## MoSeTe (space group P-3m1), Bi substituting for Se, 1 in 8
PBE+D3(BJ) results
substitution energy E_sub: 1.9 eV

## Au (space group Fm-3m), Ag substituting for Au, 1 in 27
DFT-PBEsol results
substitution energy E_sub: -0.2 eV

## HgCdBr4 (space group P-4m2, no. 115), aluminum incorporated on the cadmium sublattice, 1-in-4 doping, with +2% equibiaxial strain parallel to (001)
MACE-MPA-0+D3(BJ) (machine-learned potential) results
substitution energy E_sub: -0.5 eV

## Hf2Si3C5 (space group P3m1, no. 156), zirconium incorporated on the hafnium sublattice (site 1 of 2), substitution level 1/8
DFT-r2SCAN results
remark: doubtful
substitution energy E_sub: 0.3 eV